Calculated properties

r2SCAN+rVV10 gives SrO<sub>2</sub>(001)/SnO<sub>2</sub>(100), fit 2 a work of separation of 0.328 J/m², a shortest distance across of 2.48 Å and an interface dipole of -0.708 eV.
r2SCAN+rVV10 predicts that Pnma Ca2Si(001) on P4/nmm LaSF(001) has a work of separation of 0.860 J/m², a shortest distance across of 2.70 Å and an interface dipole of -1.51 eV.
r2SCAN+rVV10 predicts that Co<sub>2</sub>B(101)/fcc Co(100) has a work of separation of 4.69 J/m², a shortest distance across of 2.04 Å and a contact potential of 0.0367 eV.
r2SCAN+rVV10 gives P-3m1 MgO2H2(0001) on P63/mmc WS2(0001) a work of separation of 0.310 J/m², a shortest distance across of 2.76 Å and an interface dipole of -0.386 eV.
r2SCAN+rVV10 predicts that Pd<sub>2</sub>B(010)/GaSb(110) (remark: this method failed a lab check: work of separation) has a work of separation of 1.49 J/m².
r2SCAN+rVV10 predicts that V<sub>3</sub>Ge(100)/Ca<sub>4</sub>Bi<sub>2</sub>O(001) (remark: this method failed a lab check: work of separation) has a work of separation of 1.97 J/m².
r2SCAN+rVV10 gives Mo<sub>2</sub>N(100)/GeSe(100) (remark: this method failed a lab check: work of separation) a work of separation of 1.53 J/m².
r2SCAN+rVV10 predicts that Nd(0001)/Th(111) has a work of separation of 1.98 J/m², a shortest distance across of 3.27 Å and a contact potential of -0.244 eV.
r2SCAN+rVV10 gives Ba<sub>2</sub>OTe(001)/InP(110) a work of separation of 0.362 J/m², a shortest distance across of 2.98 Å and an interface dipole of -1.36 eV.
r2SCAN+rVV10 predicts that SiGe(110)/ZrGeTe<sub>4</sub>(010) has a work of separation of 0.717 J/m², a shortest distance across of 2.65 Å and an interface dipole of 0.580 eV.
r2SCAN+rVV10 gives Au(110)/YNbO<sub>4</sub>(22-1), fit 2 (remark: this method failed a lab check: work of separation) a work of separation of 0.800 J/m².
r2SCAN+rVV10 predicts that Fm-3m NiSi2(110) on P63/mmc Ru(10-11), fit 3 has a work of separation of 4.46 J/m², a shortest distance across of 2.29 Å and a contact potential of -0.359 eV.